We ran DFT-HSE06 on a (001)-oriented tetragonal Ir1 Rh2 surface (I4₁/amd) (d_slab = 11.4 Å) and found that its density of states N(E) averaged over approximately EF ± 0.2 eV is 0.953 states/eV per atom.

When a (100)-oriented tetragonal Au1 Sn1 Sr1 Zn2 surface (I4mm) (d_slab = 4.4 Å) is calculated with DFT-HSE06, the work function φ is 3.2 eV.